{"formula": "half-Heusler TiPtGe", "case": "-0.8% equibiaxial strain in (001)", "xc": "PBEsol on HSE06 bands + SOC", "μh (300 K, directional average) [cm²/Vs]": 76.95, "hole mobility at 300 K averaged over directions in the strained plane [cm²/Vs]": 79.27, "μh,⊥ (⊥ to strained plane, T = 300 K) [cm²/Vs]": 72.31}